DFT results

Q: What does r2SCAN+rVV10 give for BaAg<sub>2</sub>Rb<sub>2</sub>I<sub>6</sub> [C2/m]?
A: The Bader partial charge averaged over Rb sites is 0.85 e, the Bader partial charge averaged over Ag sites is 0.33 e, the Bader partial charge averaged over Ba sites is 1.50 e and the Bader partial charge averaged over I sites is -0.64 e.

Q: What does r2SCAN+rVV10 give for C<sub>11</sub>H<sub>12</sub>O<sub>7</sub>S [P2<sub>1</sub>/m]?
A: The Bader partial charge averaged over C sites is 0.42 e, the Bader partial charge averaged over H sites is 0.24 e, the Bader partial charge averaged over O sites is -1.25 e and the Bader partial charge averaged over S sites is 1.26 e.